First-principles data

| Crystal | Case | Theory | Remark | Zr 3d5/2 core ionization energy (relative to the vacuum level of the surface with no adsorbate, calibrated using one experimental peak) [eV] |
|---|---|---|---|---|
| bare monoclinic-phase ZrO2 (-111) substrate | surface Zr atom (bonded to 6 O, and to F of the adsorbate; 1.6 Å below the adsorbate-free surface's top heavy atom; one of 2 alike) beside reacted ClF3 (split into ClF (on O and Zr) and 2 × F (on Zr)), adsorption density 0.75 nm⁻² | PBEsol ΔSCF on r2SCAN+rVV10 geometries | its lab check passed, but had no case like this; its calibration, in a metal, may not carry over; other products may be lower; less sure for a transition metal in a compound | 186.47 |